| formula | system | method | remark | per-cell infrared absorption intensity for light polarized normal to the surface [km/mol] |
|---|---|---|---|---|
| α-cristobalite SiO2(101) with 4.9 single silanols per nm² | band of the bend of OH bonded to Ru and Si (mixed with the bend of CH bonded to two C and Ru; one mode per cell) at the reacting site after the step Ru(chd)(CO)3 → Ru(chd)(CO)2* + CO (chd = 1,3-cyclohexadiene), 1.6 nm² cell | PBEsol | not checked against measurements; the product may have lower forms | 40 |